Calculated properties

formula; symmetry; case; theory; remark; net moment [μB/atom]; measured
C1b CoMnSb; -; -; r²SCAN; doubtful; 1.04; saturation moment per atom = 1.33 μB (C1b)
Co2Fe3V3; No. 115; (001) in-plane biaxial strain of +1%; r²SCAN; doubtful; 1.10; -
CrV2Fe3O8; No. 166; -; PBE+U; -; 1.29; -
pyrophanite (manganese titanate); -; -; HSE03; -; 0.00; -